{"compound": "orthorhombic AgCuRb2H4", "space_group": "Fddd", "method": "r²SCAN", "average net Bader charge per Rb atom [e]": 0.79, "average net Bader charge per Cu atom [e]": 0.21, "average net Bader charge per Ag atom [e]": 0.01, "average net Bader charge per H atom [e]": -0.45}
{"compound": "Pt2Cu2Au3", "space_group": "P-1", "method": "r²SCAN", "average net Bader charge per Pt atom [e]": -0.24, "average net Bader charge per Cu atom [e]": 0.41, "average net Bader charge per Au atom [e]": -0.11}